* interstitial H near the interface of Al2O3 on In-terminated InP(001), 0.7 Å into the amorphous Al2O3 from interface 2, the lower cation-terminated (001) face of InP against Al2O3, bonded to 1 O at charge +1, bonded to 1 In at charge -1: HSE06 (remark: one site in one model; one charge is only metastable; includes a wider rearrangement of the stack; the H stays a proton, with its electrons on the stack's own atoms; its depth differs with its charge; this method missed its lab check) transition level above valence band of InP (+1/0) 2.54 eV, transition level below conduction band of InP (+1/0) -1.22 eV, transition level above valence band of amorphous Al2O3 (+1/0) 3.88 eV, transition level below conduction band of amorphous Al2O3 (+1/0) 1.56 eV